Simulation summary

Ni3 Rh2, thin (0001)-oriented layer, about 10 Å thick ({111} on the underlying cubic axes), with Pt for the outermost Ni
functional: HSE
N(E) within ~0.2 eV of E_F: 0.556 states/eV per atom

ScTiCu4Al2 in I41/amd, (110) surface, 8.6 Å film
functional: r²SCAN
N(E) within ~0.2 eV of E_F: 0.527 states/eV per atom

Al7 Zn2 in P-31m, (10-10) surface plane, 8.5 Å film
functional: HISS
N(E) within ~0.2 eV of E_F: 0.265 states/eV per atom

Co1 Mo1 Ni2, thin (001)-oriented layer, about 8 Å thick ({0001} on the underlying hexagonal axes), with Ag for the outermost Co
functional: BEEF-vdW
N(E) within ~0.2 eV of E_F: 1.159 states/eV per atom

Bi1 In5 in R32
functional: r²SCAN
N(E) within ~0.2 eV of E_F: 0.434 states/eV per atom

Ir1 Pt1 Si2 Y1 in P4/nmm
functional: r²SCAN
N(E) within ~0.2 eV of E_F: 0.288 states/eV per atom

Al1 La1 Mg1 Y1, thin (110)-oriented layer, about 8 Å thick
functional: mBEEF
N(E) within ~0.2 eV of E_F: 0.748 states/eV per atom

Mg3 Ni4 Ti1 in P4/mmm
functional: HSE
N(E) within ~0.2 eV of E_F: 0.373 states/eV per atom

Al2 Mn1 V1, thin (110)-oriented layer, about 12 Å thick, with Ga for the outermost Al
functional: GGA-PBEsol
remark: doubtful
N(E) within ~0.2 eV of E_F: 0.483 states/eV per atom
degree of spin polarisation around E_F: -42.70 %
maximum atom-resolved spin moment: 2.076 μB

La6 Nb1 O12 in R-3, (10-11) surface plane, 13.2 Å film
functional: r2SCAN+D3(BJ)-ATM
N(E) within ~0.2 eV of E_F: 0.450 states/eV per atom

BaIrRhP2 in I-4m2
functional: r²SCAN
N(E) within ~0.2 eV of E_F: 0.501 states/eV per atom

Ni4 Rh1 in I4/m, (110) surface plane, 7.9 Å film
functional: LDA
N(E) within ~0.2 eV of E_F: 1.671 states/eV per atom
degree of spin polarisation around E_F: -47.97 %
maximum atom-resolved spin moment: 0.793 μB

La1 Ni1 P2 Rh1 in P4/nmm, (100) surface plane, 6.1 Å film
functional: r2SCAN+rVV10
N(E) within ~0.2 eV of E_F: 0.520 states/eV per atom

LaPtGa3 in I4mm
functional: HSE
N(E) within ~0.2 eV of E_F: 0.365 states/eV per atom

Ge2 Pd3 Si1 Ti3 in P-62m, (10-10) surface plane, 5.7 Å film
functional: HSE
N(E) within ~0.2 eV of E_F: 0.587 states/eV per atom

Mg1 Rh2 Ta1 in I4/mmm, (100) surface plane, 6.3 Å film
functional: GGA-PBEsol
N(E) within ~0.2 eV of E_F: 0.934 states/eV per atom